DFT results

compound; symmetry; functional; remark; magnetic moment per atom [μB/atom]
hexagonal GaZnFe₄N₂; P6̄m2; hybrid DFT (HSE06); doubtful: the cell isn't fully relaxed; 1.84